Compound, Symmetry, Case, Functional, Remark, Result
Ba2SnSe2S2, #11, -, r²SCAN with spin–orbit coupling, -, intrinsic Seebeck coefficient at 900 K with DOS scattering -479 μV K⁻¹
Mo2C (101)–NiAl (110) interface, -, -, r²SCAN+rVV10, -, work of interfacial separation per unit area 3.14 J/m²; W_adh (upper limit 2 × metal surface energy) 3.14 J/m²; Young–Dupré contact angle 43 deg
Ag2AuF, #123, gold-197 Mössbauer spectra, DFT-r2SCAN, -, Au quadrupole splitting 0.71 mm/s; EFG tensor eigenvalue Vzz for Au 6.68 ×10²¹ V/m²; EFG asymmetry parameter η at the Au site 0.00
Cu6Au2Zn, #12, gold-197 Mössbauer spectra, DFT-r2SCAN, -, Au quadrupole splitting -1.88 mm/s; EFG tensor eigenvalue Vzz for Au -17.4 ×10²¹ V/m²; EFG asymmetry parameter η at the Au site 0.33
interface between a-BaO and InP, -, -, r²SCAN with hybrid band edges, a learned potential made the glass; this method failed its lab check, conduction-band offset ΔEc (barrier for electrons) 1.844 eV
Sc2AuZn16, #160, gold-197 Mössbauer spectra, DFT-r2SCAN, -, Au quadrupole splitting -0.51 mm/s; EFG tensor eigenvalue Vzz for Au -4.84 ×10²¹ V/m²; EFG asymmetry parameter η at the Au site 0.00
HfPt2Zn, #59, -, DFT-r2SCAN, -, EFG tensor eigenvalue Vzz for Hf 4.51 ×10²¹ V/m²; Hf quadrupolar coupling constant CQ (absolute value) 368 MHz; highest ν_NQR(Hf) 77.8 MHz; EFG tensor eigenvalue Vzz for Pt 6.41 ×10²¹ V/m²; EFG asymmetry parameter η at the Pt site 0.13
α-CaSiN2, -, "N interstitial (N(i)), growth conditions most conducive to defect formation", r²SCAN with HSE06 band edges, further charges may be stable, energy of formation for net charge +3 with the electron chemical potential at the VBM 1.10 eV
LaFeCuSi2, #119, -, r²SCAN with spin–orbit coupling, -, magnetic anisotropy constant K 0.061 MJ/m³; anisotropy energy E_ani 0.033 meV per magnetic atom
Sr2GaTaO6, #87, "substitutional W impurity at the Ta site (WTa), growth conditions most conducive to defect formation", r²SCAN with HSE06 band edges, further charges may be stable, energy of formation for net charge +1 with the electron chemical potential at the VBM -3.35 eV; energy of formation for net charge 0 with the electron chemical potential at the VBM 0.71 eV; energy of formation for net charge -1 with the electron chemical potential at the VBM 5.20 eV; energy of formation for net charge -2 with the electron chemical potential at the VBM 10.69 eV; energy of formation for net charge -3 with the electron chemical potential at the VBM 17.07 eV
MoS2 (0001) [R3m]/Cu3NbS4 (110) [P-43m] junction, -, -, r²SCAN+rVV10, -, interface separation energy 0.19 J/m²; interface dipole potential -2.18 eV
NiIr, #129, -, r²SCAN with spin–orbit coupling, -, m_orb(Ir) for M ∥ c 0.052 Bohr magnetons; Ni orbital moment for magnetization along the a axis 0.038 Bohr magnetons; Ir orbital moment for magnetization along the a axis 0.039 Bohr magnetons